Simulation summary

When trigonal Sn$_{4}$Si$_{3}$C (P3m1, #156) ((0001) biaxial strain, ε = +0.75%) is calculated with HSE, the DOS within ~0.2 eV of E$_{F}$ is 0.071 states/eV per atom, the E$_{strain}$ is 1.339 meV atom⁻¹ and the average in-plane normal stress (+ tensile, − compressive) is 1.170 GPa.
When monoclinic Fr$_{2}$Cs$_{3}$NaH$_{6}$ (Cm, #8) is calculated with PET-MAD-S 1.6+D3(BJ) (machine-learned potential) (remark: without LO-TO splitting), the highest phonon wavenumber at q = 0 (without LO–TO splitting) is 793 cm⁻¹.